Simulation summary

Within HSE06 ΔSCF on r2SCAN+rVV10 geometries, a Si atom (in C5H16NSi, which has no bond to the surface; bonded to 3 C and N) of reacted SiMe3(NMe2) (turned into C5H16NSi (with H from the slab, with no bond to the surface)) on Ta2O5 (amorphous, 4.7 surface OH per nm²) (coverage 0.79 per nm²) (remark: its lab check passed, but had no case like this; one small patch, and a learned potential made the glass; the surface is metastable, as it has a lower form; other products may be lower) is found to have a BE(Si 2p3/2) relative to E_vac of the surface prior to adsorption (single-line experimental calibration) of 106.54 eV. Within HSE, the Zr_Al–Zr_Al center in sapphire (Al2O3) (charge -1, spin 1/2, about Ci symmetry, nucleus: Al with 6 O at 1.85 to 2.00 Å, 3.55 Å from the atom with the most spin, mean of 2 alike) is found to have a ²⁷Al nuclear quadrupole coupling constant (NQCC) of -4.44 MHz, a quadrupolar asymmetry parameter ηQ of 0.44, a Voronoi atomic spin population ρ of 0.002 electrons, an integrated s spin density inside the atomic PAW sphere of 0.001 electrons and a l = 1 component of the spin population in the atom's PAW sphere of 0.001 electrons. The reaction Y-O + NH3 → Y-NH2 + H-O of one molecule with one Y-O bond in Y2Si2O7 glass (at one 2.3 Å bond picked as typical, with the attacked Y bonded to 7 O, and the leaving O to 1 Si and 3 Y at angles of 98°, 105° and 129° to the bond) was studied in rev-vdW-DF2 on r2SCAN+rVV10 geometries (remark: barely checked against measurements; a learned potential made the glass; other bonds change too; probably about 0.2 eV too low, to judge by coupled cluster on molecules; the search is unsure in glasses with a metal; the attacked bond doesn't fully break), where its transition-state energy relative to the gas-phase molecule and pristine glass equals 2.49 eV and its E_act with respect to the molecule's most favorable state next to the bond equals 2.46 eV. An ordered monolayer of the amine C6H7N (R-NH2 → RNH2*, R = phenyl) on bare (0001) surface of θ-TaN ending in an Ta layer (4.48 molecules per nm², 2 per cell) was studied in rev-vdW-DF2 (remark: not checked against measurements), where its WF of the uncoated surface equals 5.28 eV. Within PBEsol on HSE06 geometries, the La_Zr–La_Zr center in HfZrO4 [Pc, No. 7] (polar orthorhombic phase, Hf and Zr in alternate (001) planes, charge -1, spin 1/2, about C1 symmetry, nucleus: O with 1 O at 2.06 Å, 2 Hf at 2.17 to 2.36 Å and 2 Zr at 2.23 to 2.27 Å, 2.06 Å from the atom with the most spin) (remark: this charge is never the stable one) is found to have an a_iso(¹⁷O) of -53.1 MHz, a ¹⁷O dipolar hyperfine coupling T (A∥ = a_iso + 2T) of -56.9 MHz, an oxygen-17 quadrupole coupling constant (QCC) of -5.21 MHz and a Voronoi atomic spin population ρ of 0.360 electrons. Within optB86b-vdW on r2SCAN geometries, Fe migration by the vacancy mechanism in WC [P-6m2] (on C's site, paired with a vacancy of C, rich limits set by the pure elements or spontaneous vacancies, ignoring other compounds) (remark: the same calculation in r2SCAN missed its lab check; an upper bound; a lower path may be missing; diffusion in real samples may be far faster) is found to have a Q with thermal equilibrium vacancies (W-rich limit) of 3.84 eV and a Q with thermal equilibrium vacancies (C-rich limit) of 4.33 eV. A surface O atom (bonded to O and 3 La; 2.7 Å below the adsorbate-free surface's top heavy atom) beside reacted ClF3 (split into ClF2 (on La) and F (on La)) on hydroxylated hexagonal La2O3(0001) surface at a coverage of 10.0 OH nm⁻² (coverage 0.83 per nm²) was studied in r2SCAN ΔSCF on r2SCAN+rVV10 geometries (remark: its lab check passed, but had no case like this; one of several forms of this termination; the surface is metastable, as it has a lower form; the substrate's O line converged slowly; other products may be lower; a little less sure, as it converged slowly), where its EB(O 1s) − EB(substrate O 1s) equals 2.93 eV and its core-hole screening contribution to the O 1s BE shift relative to the substrate signal equals 0.46 eV. An In atom (neighbours O at 2.12, 2.14, 2.15 and 2.19 Å; H at 1.76 Å; nearest metal Ga at 3.15 Å; 1.76 Å from the defect) at interstitial H (charge -1; as H on metal; nearest metals In at 1.8 Å, Zn at 2.1 Å, Ga at 2.7 Å, Zn at 3.1 Å and Ga at 3.5 Å) in amorphous In-Ga-Zn-O (In:Ga:Zn = 3:2:1) was studied in LAK on r2SCAN geometries (remark: such values missed their lab check, which had only other elements; a learned potential made the glass; usually not the lowest form at this charge), where its ¹¹⁵In quadrupole coupling C_Q (eQV_zz/h) equals -181 MHz and its ηQ equals 0.45. The etch step (*Si)2(*SiH)SiF + HF(g) + H2O(g) → (*Si)2SiF2 + *SiH2 + H2O(g) (HF breaking the Si-Si dimer bond, with H2O as the proton's relay; doped with P; P in place of a subsurface Si, two bonds from the site) on (2×1)-reconstructed Si(100) surface with each dimer atom capped by a single H (1.18 nm² cell) was studied in RPBE//r2SCAN+rVV10 (remark: not checked against measurements; a state is metallic, and so sensitive to the k-mesh), where its pre-reaction coadsorption energy of the two molecules (negative values indicate binding) equals -0.27 eV. Within HSE06 ΔSCF, an Al atom (bonded to 3 N at 1.87 to 1.91 Å; 1.9 Å from the defect's centre; 1.0 Å into the Al0.25Ga0.75N from the interface at the N face (000-1) of GaN) at an N vacancy (charge 0; spin moment 1 μB; 1.6 Å into the Al0.25Ga0.75N from the interface at the N face (000-1) of GaN) in a stack of pseudomorphic Al0.25Ga0.75N on GaN(0001) (remark: atoms' shifts narrowly missed their lab check; one small model of the interface; the alloy is an ordered stand-in; the mean of any spin-split line; includes a move of the unpaired electrons, which photoemission may not show; the frozen core made Al's shifts 12% off in test molecules) is found to have a ΔBE(Al 2p) vs. the interior average of defect-free Al0.25Ga0.75N of -0.02 eV. Within r2SCAN+rVV10, a gain peak (mostly the O-H stretch of OH bonded to three Mo) in the infrared difference spectrum (after less before, reacting groups only, field normal to the surface, 20 cm-1 line width) of the step H2O → OH* + H* (H2O dissociates at a bond to H) on (2×1)-O on Mo(110), 0.5 ML, threefold hollow adsorption (1.1 nm² cell) (remark: such values missed their lab check in r2SCAN+rVV10; the product may have lower forms) is found to have a harm. freq. of 3683 cm-1. P on Ga's site in zinc-blende GaP [F-43m] (charge +1, spin 1/2, about C3v symmetry, nucleus: Ga with 4 P at 2.36 Å, 5.87 Å from the atom with the most spin, mean of 3 alike) was studied in r2SCAN on HSE06 geometries, where its Voronoi atomic spin population ρ equals 0.008 electrons. The recoil ejection of Ga from the surface of GaN(0001) partially Cl-terminated, 3 Cl to every 4 top-layer Ga (kick along the outward normal to the Ga atom, which has 3 Ga-N and 2 Ga-Cl bonds to the surface and lies 2.12 Å below the highest atom, 1.05 nm² cell at 0 K, one trajectory after a recoil of 7.093 eV, the departing fragment being the kicked atoms with any ligands that hung on them, less any that have broken away) was studied in r2SCAN molecular dynamics (remark: may be off, as the trajectory didn't conserve energy well), where its F_max, restoring force on the departing fragment equals 5.91 eV/Å and its rise of the departing fragment at the peak restoring force equals 1.02 Å. Within HSE06 on r2SCAN geometries, an O atom (bonded to 4 In; 2.98 Å from the defect) at an O vacancy holding one H (charge +1; as H on metal; the missing O was bonded to 4 In; nearest metals In at 2.3 Å, In at 2.4 Å, In at 2.5 Å, In at 2.6 Å and In at 3.5 Å) in In2O3 in the amorphous phase (remark: such values missed their lab check; a learned potential made the glass) is found to have an oxygen-17 quadrupolar coupling C_Q of -2.98 MHz. The C_O–V_O center in alpha-quartz SiO2 [P3_221, No. 154] (net spin 1 μB at charge -1 and 0 μB at charge -2) was studied in r²SCAN (remark: such energies were too low in their lab check), where its Franck-Condon photoionization energy for electron release from charge -2 equals 2.65 eV and its Eem for hole capture at q = -2 (vertical, if radiative) equals 3.96 eV. the Si(SiH3)F2-SiH3 + HO2⁻ reaction in water (Si–Si bond oxidation, silicon cluster model) (2 further explicit waters, etchant at 1 mol/L, multistep oxidation) was studied in ωB97M-V/C-PCM//B3LYP-D4 (remark: this method missed its lab check), where its activation free energy at 25 °C (largest rise from the reactants or any earlier minimum) equals 30.1 kJ mol⁻¹ and its log10(k_Eyring/s⁻¹) per bond at 25 °C with 1 mol/L etchant equals 7.5. The reaction SiMe3(NHSiMe3) → SiMe3* + NHSiMe3* (dissociative adsorption) on bare monoclinic-phase HfO2(-111) (1.31 nm² cell) was studied in r2SCAN+rVV10, where its length of the new silicon–oxygen bond in the reaction product equals 1.66 Å and its length of the new nitrogen–hafnium bond in the reaction product equals 2.45 Å. Within r2SCAN with HSE06 band edges, vanadium (V, which isn't a vacancy) on Ge's site in rutile GeO2 [P42/mnm] (remark: this method missed its lab check on levels) is found to have a zero-phonon energy for electron capture at a centre of charge +1 of 2.42 eV, a lattice reorganization energy λ (e⁻ capture, initial q = +1) of 0.71 eV, an average phonon energy for electron capture in charge state +1 of 85 meV, a lower bound to the Huang-Rhys S factor for electron capture at a centre in charge state +1 of 8.4, a classical ΔEb for nonradiative electron capture at charge +1 of 1.02 eV and a PL band width W(300 K) for electron capture by the +1 state of 0.60 eV. the aqueous cleavage of the Si-O bond of Si(CH3)2-O in the ring Si(CH3)2O(SiH2O) (a cluster model of a low-k organosilicate) by water (helped by H3PO4) (3 further explicit waters, etchant at 1 mol/L, associative path) was studied in r2SCAN-D4/SMD//B3LYP-D4 (remark: this method missed its lab check), where its reactant-complex free energy at 25 °C, referenced to the free reactants equals 21.9 kJ mol⁻¹, its ΔG of the adduct intermediate with respect to the separate reactants at 25 °C equals 33.7 kJ mol⁻¹ and its free energy of the second transition state (Si–O bond breaking and 2 hydrogen transfers) with respect to the isolated reactants at 25 °C equals 40.7 kJ mol⁻¹. Fe_Mg in MgO (charge 0, spin 2, about C2h symmetry, nucleus: O with 5 Mg at 2.06 to 2.10 Å and 1 Fe at 2.15 Å, 2.15 Å from the atom with the most spin, mean of 4 alike) was studied in r2SCAN on HSE06 geometries, where its oxygen-17 quadrupole coupling constant (QCC) equals -0.79 MHz and its Voronoi atomic spin population ρ equals 0.052 electrons. Within harmonic transition-state theory on r2SCAN+rVV10//rev-vdW-DF2, the reaction Ti(CH3CH(CH2)O)(CH3CH(CH3)O)3* → Ti(CH3CH(CH3)O)3* + CH3CH(CH2)O* on Si/Ti-terminated C54-TiSi2(131) (axes a < b < c) (remark: the same calculation in rev-vdW-DF2 missed its lab check on barriers; the saddle has no imaginary mode on a rigid slab) is found to have a log10 k_fwd (s⁻¹) at 200 °C of 10.7, a log10 k_fwd (s⁻¹) at 300 °C of 11.0, a log10 k_fwd (s⁻¹) at 400 °C of 11.2 and a 300 °C reverse rate constant per site at unit coverages, log10(k/s⁻¹) of -2.9. Within r2SCAN-D4/SMD//B3LYP-D4, aqueous Zr-O scission with H2O2 as the etching species (no O-O cleavage, Zr(OH)2F-OZr(OH)3 cluster for ZrO2) (3 further explicit waters, etchant at 1 mol/L, a path on which the metal first binds the new group) (remark: this method missed its lab check; includes the metal's uptake of water; the metal may hold too few waters; forms with a further bridge, which can be much lower, were left out) is found to have a relative Gibbs energy of TS4 (2 H transfers, 25 °C, separated reactants taken as zero) of -79.9 kJ mol⁻¹, an Int4 free energy relative to the separate reactants at 25 °C (bond whole, new non-water group on the metal) of -117.2 kJ mol⁻¹, a relative Gibbs energy of transition state 5 (Zr–O scission, 25 °C, separated reactants = 0) of -69.3 kJ mol⁻¹ and a Gibbs free energy of the product complex relative to the separated reactants at 25 °C of -91.5 kJ mol⁻¹. Within PW6B95-D3(BJ)//ωB97X-D3(BJ), gaseous Rh(CH3S)F5 (remark: spin-contaminated; a ground state's spin is unsure; a species has a lower, rearranged form) is found to have an energy of the quartet relative to the doublet of 0.9 kJ/mol. Within HSE, a Hf atom (bonded to 5 O at 1.89 to 2.37 Å; 1.7 Å from the defect's centre; 0.5 Å into the amorphous HfO2 from the interface) at an O vacancy (charge 0; 0.5 Å into the amorphous HfO2 from the interface) in a stack of amorphous HfO2 on amorphous Al2O3 (remark: one small model of the interface) is found to have a ground-state IAO charge of Hf of 1.34 e. Within LAK on r2SCAN geometries, an O atom (bonded to 3 In and 1 Ga at 2.10 to 2.21 Å) (the lower in coupling of 2 such) in amorphous In-Ga-O with In:Ga = 3:1 (defect-free, quenched sample 8) (remark: such values missed their lab check; a learned potential made the glass) is found to have an oxygen-17 quadrupolar coupling C_Q of -1.63 MHz. SiH3CH3* ⟶ SiH2CH3* + H* on a 8.8 nm⁻² Cl-precovered, Si-terminated RhSi(011) surface (MnP type, b < a < c) (1.58 nm² cell) was studied in r2SCAN+rVV10//rev-vdW-DF2 (remark: the same calculation in rev-vdW-DF2 missed its lab check on clean surfaces' barriers), where its Ea,rev (from separately adsorbed products) equals 0.98 eV and its transition-state energy relative to the gas-phase reactant equals -0.41 eV. Within HSE, a Si atom (bonded to 1 H at 1.48 Å, 2 Si at 2.34 to 2.36 Å and 1 Ge at 2.39 Å; bonded to the added H; 1.5 Å into the Si0.75Ge0.25 from the Si0.75Ge0.25/SiO2 interface at the channel's upper face) at a Si vacancy with added 3 H (charge 0; spin moment 1 μB; 2.9 Å into the Si0.75Ge0.25 from the Si0.75Ge0.25/SiO2 interface at the channel's upper face) in a stack of HfO2/SiO2 on Si0.75Ge0.25(001) strained to Si (remark: one small model of the interface; the alloy is an ordered stand-in) is found to have a ground-state IAO charge of Si of -0.06 e. Within rev-vdW-DF2, Al(hfac) adsorbed on Rh(100) (hfac: hexafluoroacetylacetonate) is found to have a closest Al(ads)–Rh(surf) contact of 2.45 Å, a closest O(ads)–Rh(surf) contact of 2.10 Å, a closest C(ads)–Rh(surf) contact of 2.15 Å, a longest O-C bond length in the adsorbate of 1.40 Å, a longest intra-adsorbate C-C bond length of 1.54 Å and a r(Al–C) within the adsorbate of 2.46 Å. the gas-phase protolysis Sc(MeCp)3 + HI → Sc(MeCp)2I + MeCpH (MeCpH: 1-methylcyclopentadiene) was studied in transition-state theory with Eckart tunneling on PBE0-D3(BJ)//ωB97X-D3(BJ) (remark: the same calculation in ωB97M-V missed its lab check on rates), where its log10 of the high-pressure-limit rate constant (cm³ molecule⁻¹ s⁻¹) at 100 °C equals -13.2, its log10 of the high-pressure-limit rate constant (cm³ molecule⁻¹ s⁻¹) at 200 °C equals -13.3, its log10 of the high-pressure-limit rate constant (cm³ molecule⁻¹ s⁻¹) at 300 °C equals -13.4 and its log10 of the high-pressure-limit rate constant (cm³ molecule⁻¹ s⁻¹) at 400 °C equals -13.4. A C atom (bonded to 3 H and Pt, and to W of the surface) of intact adsorbed Pt(MeCp)Me3 on bare W(110) (coverage 0.88 per nm²) was studied in r2SCAN ΔSCF on r2SCAN+rVV10 geometries (remark: not checked against measurements; partly dissociated, with a bond stretched by over 18%; at best metastable, as a reacted form is lower), where its C 1s binding energy plus the adsorbate-free surface's work function, minus the 1s binding energy of C bonded to 3 H and Pt in gas-phase Pt(MeCp)Me3 equals -0.82 eV, its initial-state part of the C 1s shift (relative to C bonded to 3 H and Pt in gaseous Pt(MeCp)Me3, after adding the adsorbate-free surface's work function) equals 1.65 eV and its final-state (screening) part of the C 1s shift (relative to C bonded to 3 H and Pt in gaseous Pt(MeCp)Me3, after adding the adsorbate-free surface's work function) equals -2.47 eV. An O atom (neighbours Zn at 1.99 Å (which has 4 O), In at 2.13 Å (5 O), In at 2.14 Å (5 O), In at 2.15 Å (5 O); 2.81 Å from the defect) at an O vacancy (charge +2; the missing O was bonded to 3 In and 1 Zn; nearest metals In at 2.0 Å, Zn at 2.2 Å, In at 2.4 Å, In at 2.5 Å and In at 3.5 Å) in amorphous In-Zn-O with In:Zn = 1:1 was studied in LAK with a full core hole on r2SCAN geometries (remark: such values missed their lab check; a learned potential made the glass), where its O K-edge absorption onset shift relative to the same atom without the defect equals -0.19 eV and its shift in the center of gravity of the O K-edge absorption relative to the same atom without the defect equals -0.03 eV. Within ωB97M-V/SMD//B3LYP-D4, the intermediate in the aqueous cleavage of the In-N bond of In(NH2)2(NH3)-NHIn(NH2)2(NH3) (a cluster model of InN) by HCl (3 further explicit waters, etchant at 1 mol/L, its parts already together, a path on which the metal first binds the new group; at this point: with the bond whole and a new group other than water on the metal) is found to have a Wiberg bond index of the In–N bond to the leaving group of 0.42, an IAO net charge q(In) of the central atom of 1.38 e and a partial charge on the leaving nitrogen from intrinsic atomic orbital analysis of -1.01 e.